Formula; Space group; Method; Result
Rh4Si3As; #6; r²SCAN; "shear modulus 97.6 GPa; modulus of elasticity 252 GPa; Poisson's ratio ν 0.29; crystal density 8.31 g/cm^3; B 195 GPa; universal elastic anisotropy index 0.36"
Cs4La3CeTe8; #166; r2SCAN+rVV10; "avg. Bader charge (Cs) 0.76 e; avg. Bader charge (La) 1.77 e; avg. Bader charge (Ce) 1.73 e; avg. Bader charge (Te) -1.26 e"